Compound, Case, Theory, Remark, "Energy of formation from CH4(g), H2O(g) and H2(g) [eV]"
CH3CHOH adsorbed on the (111) face of rhodium with an existing adlayer of 1.9 EtCp/nm², supercell area of 1.57 nm², rev-vdW-DF2, this method missed its lab check on clean surfaces, 1.52